## Hf2AuAl3 (R-3m)
r²SCAN results
bulk modulus B: 142 GPa

## Pb2Sb2O7 (Ima2)
r²SCAN results
bulk modulus B: 127 GPa

## Sc2S (R-3m)
r²SCAN results
bulk modulus B: 76 GPa

## MoRu3 (P-6m2)
LDA results
bulk modulus B: 341 GPa

## BaSrMo2O6 (Fm-3m)
r²SCAN results
bulk modulus B: 188 GPa

## melilite-type Ca2Ga2GeO7
r²SCAN results
bulk modulus B: 99 GPa

## Y2MgIr2 (P4/mbm)
r²SCAN results
bulk modulus B: 103 GPa

## CaZn11 (I4_1/amd)
PBEsol results
bulk modulus B: 86 GPa

## UWC2 (Pnma)
r²SCAN results
bulk modulus B: 254 GPa

## Sc4NiRh3 (P4/mmm)
r²SCAN results
bulk modulus B: 141 GPa

## SrMgP2O7 (P2_1/c)
r²SCAN results
bulk modulus B: 68 GPa

## RuPt7 (Fm-3m)
LDA results
bulk modulus B: 314 GPa